Calculated properties

PBEsol on HSE06 geometries gives the point defect Ni_i in GaN (gallium nitride) (charge +1, spin 1/2, about Cs symmetry, nucleus: Ga with 4 N at 1.94 to 1.95 Å, 3.92 Å from the atom with the most spin, mean of 2 alike) a quadrupole coupling eQVzz/h of ⁶⁹Ga of 13.2 MHz and a net spin on the atom (in its Voronoi cell) of 0.011 electrons.
r²SCAN on HSE06 geometries gives the O_i–Si_Ga pair in monoclinic gallium oxide (charge 0, spin 1/2, on the Ga site with 4 O at a mean 1.84 Å, about C1 symmetry, nucleus: Ga with 6 O at 1.92 to 2.09 Å, 3.38 Å from the atom with the most spin) (remark: this charge is never the stable one) a quadrupole coupling eQVzz/h of ⁶⁹Ga of -12.5 MHz and a net spin on the atom (in its Voronoi cell) of -0.001 electrons.
r²SCAN on HSE06 geometries predicts that the V_O–Li_Zn pair in monoclinic InGaZnO4 (IGZO) (P2/m, #10) (Ga and Zn ordered in rows, charge 0, spin 1/2, on the O site with 3 In and 1 Zn at a mean 2.12 Å, about Cs symmetry, nucleus: Ga with 5 O at 1.86 to 2.14 Å, 3.61 Å from the atom with the most spin, mean of 2 alike) (remark: this charge is never the stable one) has a quadrupole coupling eQVzz/h of ⁶⁹Ga of 13.8 MHz and a net spin on the atom (in its Voronoi cell) of 0.006 electrons.